Simulation summary

According to BEEF-vdW, a neutral S-on-Au antisite ($\mathrm{S_{Au}}$) in AuV$_4$C$_2$S (space group #187) (32-site supercell, all Δμ = 0 relative to the elemental phases) has an E$_f$ of -0.41 eV.
At the r2SCAN meta-GGA level, a neutral Al-on-Ga antisite in GaAlBN3 (space group Cmc21) (24-atom cell, from the pure elements) shows an E$_f$ of -1.99 eV.
At the MACE-MPA-0 (machine-learned potential) level, a neutral In-on-Ti antisite (InTi) (13-fold site) in In$_3$Ti$_9$O$_2$ (space group #164) (28-site supercell, all Δμ = 0 relative to the elemental phases) shows an E$_f$ of 1.08 eV.
At the HSE06 hybrid DFT level, a neutral Ti-on-Te antisite (TiTe) in Ti$_4$BTe$_2$ (space group #87) (28-site supercell, all Δμ = 0 relative to the elemental phases) (remark: doubtful: it includes the strain energy of another functional's geometry) shows an E$_f$ of 2.86 eV.
According to DFT (PBEsol), a neutral Sr monovacancy (VSr) in ZnSrOTe (space group #186) (32-site supercell, all Δμ = 0 relative to the elemental phases) has an E$_f$ of 6.76 eV.
At the DFT-LDA level, a neutral Mg-on-Zn antisite (site 1 of 2) in MgSn3Zn2O6 (space group Cm) (24-atom cell, from the pure elements) (remark: doubtful: it includes the strain energy of another functional's geometry) shows an E$_f$ of -2.33 eV.
According to DFT (PBEsol), a neutral Pt vacancy (site 1 of 5) in TaNbPt14 (space group P4/mmm) (32-atom cell, from the pure elements) has an E$_f$ of 0.89 eV.
At the PET-OMat-S (machine-learned potential) level, neutral interstitial C ($\mathrm{C_{i}}$) in CuIr$_3$ (space group #12) (36-atom simulation cell, Ir-rich chemical potentials) shows an E$_f$ of 1.55 eV.